Task: estimate the r²SCAN+rVV10 result for PbDyAgCl6 in P-31c.
Answer: nearest neighbours (Dy–Cl) 2.64 Å, nearest neighbours (Ag–Cl) 2.73 Å and nearest neighbours (Pb–Cl) 2.88 Å

Q: What does r²SCAN+U give for Tl3NpCl6 in P21/c?
A: The nearest neighbours (Np–Cl) is 2.75 Å and the nearest neighbours (Tl–Cl) is 3.15 Å.

Task: estimate the r²SCAN+rVV10 result for MnAl2Te4 in I-4.
Answer: nearest neighbours (Al–Te) 2.63 Å and nearest neighbours (Mn–Te) 2.73 Å

Q: What does DFT-r2SCAN give for Sc10Ga3Ge3 in P-62m?
A: The nearest neighbours (Sc–Ge) is 2.75 Å and the nearest neighbours (Sc–Ga) is 2.76 Å.

Task: estimate the DFT-r2SCAN result for Ti2FeCo2IrAl2 in P-4m2.
Answer: nearest neighbours (Ti–Co) 2.51 Å, nearest neighbours (Ti–Fe) 2.51 Å, nearest neighbours (Co–Al) 2.53 Å, nearest neighbours (Fe–Al) 2.53 Å and nearest neighbours (Ir–Al) 2.57 Å

Q: What does DFT-r2SCAN give for TiRhGe in Pnma?
A: The nearest neighbours (Rh–Ge) is 2.44 Å and the nearest neighbours (Ti–Ge) is 2.70 Å.

Q: What does DFT-r2SCAN give for LiBaMnS3 in P21/m?
A: The nearest neighbours (Mn–S) is 2.33 Å, the nearest neighbours (Li–S) is 2.34 Å and the nearest neighbours (Ba–S) is 3.16 Å.

Q: What does DFT-r2SCAN give for PdAu5Zn2 in Pbam?
A: The nearest neighbours (Au–Zn) is 2.75 Å, the nearest neighbours (Pd–Zn) is 2.76 Å and the nearest neighbours (Au–Au) is 2.83 Å.